Formula  Space group  Case  Method  Remark  Result  expt.
YbZn<sub>2</sub> (011) surface  Imma, no. 74  -  r2SCAN  -  adsorption energy of whole CH4 in r2SCAN -0.21 eV  -
ZrIr  Cmcm  -  r2SCAN  -  formation energy -0.97 eV/atom  -
Au3TaTe4  P-43m  -  HSE06  -  computed least direct gap 1.96 eV; computed band gap with spin-orbit coupling 1.66 eV  -
AgAsO<sub>3</sub>  R-3, no. 148  -  evGW0 from r2SCAN  -  least direct gap by evGW0 2.76 eV  -
LaAl<sub>4</sub>  I4/mmm, no. 139  -  r2SCAN  -  magnetic moment 0.00 μB/atom  -
LiAlTeSe  Pna2<sub>1</sub>, no. 33  -  HSE06+D3  -  formation energy -1.01 eV/atom  -
Co<sub>24</sub>CS<sub>32</sub>  R-3m, no. 166  no spin  r2SCAN  -  formation energy -0.41 eV/atom  -
YAgSn  P-62m, no. 189  -  r2SCAN  -  formation energy -0.65 eV/atom  -
CaNi  R-3m, no. 166  -  r2SCAN+rVV10  -  formation energy -0.08 eV/atom  -
B2 ZrRu  Pm-3m  -  r2SCAN  -  bulk modulus 193 GPa  -
PrCu4Al  P-6m2  -  r2SCAN  4f moments left out  magnetic moment 0.00 μB/atom  -
Pb<sub>6</sub>O(BO<sub>3</sub>)<sub>3</sub>Br  Pbcm, no. 57  -  r2SCAN+rVV10  -  volume 16.7 Å³/atom  -
cubic BaTiO<sub>3</sub>  -  -  r2SCAN+rVV10  -  bulk modulus 186 GPa  bulk modulus 200 GPa (cubic perovskite)
Fe<sub>2</sub>Ga<sub>2</sub>Se<sub>5</sub>  C2/m, no. 12  -  r2SCAN+rVV10  -  magnetic moment 0.00 μB/atom  -
Sn<sub>5</sub>Se<sub>4</sub>  P2<sub>1</sub>/c, no. 14  compare: mixture  PBEsol against the same mixture relaxed again  -  energy in PBEsol above the mixture of its competing phases 95 meV per atom  -
VNi<sub>4</sub>Zn<sub>3</sub>  P4/mmm, no. 123  -  r2SCAN  -  magnetic moment 0.00 μB/atom  -
Ti<sub>2</sub>WPd  Fm-3m, no. 225  -  r2SCAN  -  density 10.35 g/cm³; energy above competing phases 80 meV/atom; cohesive energy 5.63 eV/atom; states at Fermi level 0.36 per eV per atom  -
orthorhombic CaMnO<sub>3</sub>  -  -  r2SCAN+U+rVV10  -  density 4.64 g/cm³; energy above competing phases -2 meV/atom  -
Sr4ZrN4  P-1  gap: G0W0, wavelength: 589, thickness: 500  r2SCAN  -  computed Kane energy of the transition across the least direct gap 0.03 eV  -
TlSc<sub>11</sub>Al<sub>12</sub>N<sub>24</sub>  Pm, no. 6  -  r2SCAN  -  shear modulus 63 GPa; Young's modulus 168 GPa  -
YTaGe  P4/nmm, no. 129  -  PBEsol  -  bulk modulus 115 GPa  -
MgB2O4  Pbcn  (101) surface  r2SCAN  -  surface energy 0.57 J/m2  -
AgHgVO4  C2  -  r2SCAN  -  formation energy -1.43 eV/atom  -
LaYPd<sub>4</sub>  Cmcm, no. 63  -  r2SCAN  -  bulk modulus 104 GPa  -